First-principles data

CaRhNiSi2 in I-4m2 by SevenNet-l3i5 (machine-learned potential) (remark: without LO-TO splitting) -> top optical phonon 347 cm-1